HSE06 predicts that O₆Ra₅Sr (C2/m, no. 12) has a calculated E_gap of 3.2 eV.
r²SCAN predicts that Au₇Mg (I4/mmm, no. 139) has an electric field gradient V_zz at Mg of -0.04 ×10²¹ V/m².